Calculated properties

Within rVV10, Pt4TeS3Se4 in Cm is found to have an atomic volume of 21.5 Å³ per atom.
MoPd3 in P63/mmc was studied in PET-OMat-S (machine-learned potential), where its atomic volume equals 15.1 Å³ per atom.